clinoenstatite-type magnesium metagermanate, (010) surface by r2SCAN+rVV10 -> γ_surf 1.23 J m⁻²